DFT results

compound  space group  theory  hole eff. mass (4° from a) [m_0]  b-axis hole effective mass [m_0]  hole effective mass at 4 degrees from the direction perpendicular to the ab plane [m_0]
Rb3Y2NpTe6  C2/m  r2SCAN+rVV10  0.50  0.96  3.4